DFT results

Q: What does PBEsol+D3(BJ) give for C28 F14 S2 (#2) (remark: doubtful)?
A: The conduction-band effective mass is 6.85 m_e.